{"formula": "low-density amorphous structure of InGaZnO4 at 4.75 grams per cubic centimetre", "case": "Zn atom (neighbours O at 1.98, 2.00, 2.02 and 2.02 Å; nearest metal Zn at 2.78 Å; 5.06 Å from the defect) at an O vacancy (charge +1; the missing O was bonded to 1 In, 1 Ga and 1 Zn; nearest metals In at 1.8 Å, Zn at 2.0 Å, Ga at 2.8 Å, In at 3.6 Å and Zn at 4.0 Å)", "xc": "LAK on r²SCAN geometries", "remark": "not checked against measurements; a learned potential made the glass; the isotropic part lacks core polarization; this form is never the stable one in HSE06", "⁶⁷Zn isotropic hyperfine parameter A_iso [MHz]": 3.7, "principal ⁶⁷Zn hyperfine coupling constant of smallest magnitude [MHz]": 2.7, "intermediate-magnitude principal value of the ⁶⁷Zn hyperfine tensor [MHz]": 3.0, "largest-magnitude principal value of the ⁶⁷Zn hyperfine tensor [MHz]": 5.4}